Computed values

- triclinic Al₄SnO₈ (space group P1̄): r²SCAN average volume per atom 10.4 A^3/atom